{"compound": "SrAu2Se2", "space_group": "C2/c, no. 15", "method": "PET-OMat-S (machine-learned potential)", "remark": "doubtful; without LO-TO splitting", "highest zone-center phonon [cm⁻¹]": 219}
{"compound": "Na4ZnP2", "space_group": "R-3m, no. 166", "method": "DFT (PBEsol)", "hole mass (harmonic mean over directions) [m_e]": 0.816}